DFT results

| Formula | Symmetry | Case | Functional | Remark | Substitution energy [eV] |
|---|---|---|---|---|---|
| 1T-NbS2 | - | substitutional N impurity at the S site (NS), 1 out of 18 | HSE06+D3(BJ) | - | 1.02 |
| CaTi2O4 | Cmcm | P substituting for O (next to 2 Ca and 3 Ti), 1 in 24 | r²SCAN+rVV10 | - | 6.89 |
| A15 Nb3Ge | Pm-3n | Pb substituting for Ge, 1 in 8 | SCAN+rVV10 | doubtful: it includes the strain energy of another functional's geometry | 1.41 |
| CuTa2S4 | #156 | substitutional N impurity at the S site (NS) (site 4 of 4), 1 out of 16 | r²SCAN+D3(BJ) | - | 1.48 |